1. zinc-blende GaAs (space group F-43m), Si on As's site: HSE06 (remark: shallow levels aren't counted) only stable charge state -1 e
2. diamond cubic Si, Al–Cu defect pair (Al_Si–Cu_i): HSE06 (remark: shallow levels aren't counted) only stable charge state 0 e